Simulation summary

Task: estimate the RPBE//rev-vdW-DF2 result for CH3CH2CHC* → CH3CHCHC* + H* on Ru(10-15) (remark: not checked against measurements).
Answer: energy of reaction with all species adsorbed separately -0.49 eV

Task: estimate the RPBE//r2SCAN+rVV10 result for the etch step *MoCl4 + *Cl → MoCl5(g) (the Mo is an adatom, and takes Cl from the terrace) on Mo(110) with 3.6×10¹⁴ cm⁻² Cl adsorbed on the terrace (surface area of 1.12 nm² per cell) (remark: not checked against measurements; a structure isn't fully relaxed; its electronic state is in doubt).
Answer: reaction energy to the adsorbed product in its lowest form found 0.89 eV